Calculated properties

ScPtGa2 [Cmcm]
functional: r2SCAN
Im ε_inter at ħω = 0.5 eV: 40
Im ε_inter at ħω = 0.75 eV: 26
Im ε_inter at ħω = 1 eV: 25
Im ε_inter at ħω = 1.25 eV: 22
Im ε_inter at ħω = 1.5 eV: 26
Im ε_inter at ħω = 2 eV: 22

BaSrNiO4 [I4mm]
functional: r²SCAN+U
Im ε_inter at ħω = 3 eV: 2.8
Im ε_inter at ħω = 5 eV: 0.78

V12CoSi3 [Pmmm]
functional: r2SCAN
Im ε_inter at ħω = 0.5 eV: 115
Im ε_inter at ħω = 0.75 eV: 73
Im ε_inter at ħω = 1 eV: 58
Im ε_inter at ħω = 1.25 eV: 48
Im ε_inter at ħω = 1.5 eV: 50
Im ε_inter at ħω = 2 eV: 31

LuRu4B4 [I41/acd]
functional: r2SCAN
Im ε_inter at ħω = 0.5 eV: 34
Im ε_inter at ħω = 0.75 eV: 20
Im ε_inter at ħω = 1 eV: 32
Im ε_inter at ħω = 1.25 eV: 35
Im ε_inter at ħω = 1.5 eV: 31
Im ε_inter at ħω = 2 eV: 28

ordered SnTe0.8Se0.2 [I4/mmm]
functional: r²SCAN+rVV10
Im ε_inter at ħω = 0.5 eV: 17
Im ε_inter at ħω = 0.75 eV: 26
Im ε_inter at ħω = 1 eV: 42
Im ε_inter at ħω = 1.25 eV: 55
Im ε_inter at ħω = 1.5 eV: 63
Im ε_inter at ħω = 2 eV: 49

La2ScIn3 [P4/mmm]
functional: r2SCAN
Im ε_inter at ħω = 3 eV: 11
Im ε_inter at ħω = 5 eV: 9.1

Sc4IrZn2Ga [R-3m]
functional: r2SCAN
Im ε_inter at ħω = 0.5 eV: 59
Im ε_inter at ħω = 0.75 eV: 37
Im ε_inter at ħω = 1 eV: 28
Im ε_inter at ħω = 1.25 eV: 22
Im ε_inter at ħω = 1.5 eV: 20
Im ε_inter at ħω = 2 eV: 17

Ag8Ga2Al3 [C2/m]
functional: r2SCAN
Im ε_inter at ħω = 0.5 eV: 93
Im ε_inter at ħω = 0.75 eV: 60
Im ε_inter at ħω = 1 eV: 42
Im ε_inter at ħω = 1.25 eV: 39
Im ε_inter at ħω = 1.5 eV: 33
Im ε_inter at ħω = 2 eV: 25

Y4Cu2AuZn [R-3m]
functional: r2SCAN
Im ε_inter at ħω = 3 eV: 8.5
Im ε_inter at ħω = 5 eV: 6.1

Sr5MgGa4 [P4/mmm]
functional: r2SCAN
Im ε_inter at ħω = 3 eV: 5.1
Im ε_inter at ħω = 5 eV: 3.8

LaRh6Ge4 [P-6m2]
functional: r2SCAN
Im ε_inter at ħω = 0.5 eV: 34
Im ε_inter at ħω = 0.75 eV: 44
Im ε_inter at ħω = 1 eV: 32
Im ε_inter at ħω = 1.25 eV: 27
Im ε_inter at ħω = 1.5 eV: 28
Im ε_inter at ħω = 2 eV: 22

BaNi3As2 [C2/m]
functional: r2SCAN
Im ε_inter at ħω = 3 eV: 7.1
Im ε_inter at ħω = 5 eV: 6.2

Ta4NiRh [I422]
functional: r2SCAN
Im ε_inter at ħω = 0.5 eV: 91
Im ε_inter at ħω = 0.75 eV: 60
Im ε_inter at ħω = 1 eV: 56
Im ε_inter at ħω = 1.25 eV: 45
Im ε_inter at ħω = 1.5 eV: 37
Im ε_inter at ħω = 2 eV: 29

CuMgIn2Te4 [I-42m]
functional: r²SCAN+rVV10
Im ε_inter at ħω = 0.5 eV: 0.66
Im ε_inter at ħω = 0.75 eV: 0.20
Im ε_inter at ħω = 1 eV: 1.0
Im ε_inter at ħω = 1.25 eV: 2.1
Im ε_inter at ħω = 1.5 eV: 0.54
Im ε_inter at ħω = 2 eV: 4.3

MoCrAl [I4mm]
functional: r2SCAN
Im ε_inter at ħω = 3 eV: 24
Im ε_inter at ħω = 5 eV: 11

Cu3SbS4 [P-43m]
functional: r2SCAN
Im ε_inter at ħω = 3 eV: 6.8
Im ε_inter at ħω = 5 eV: 7.5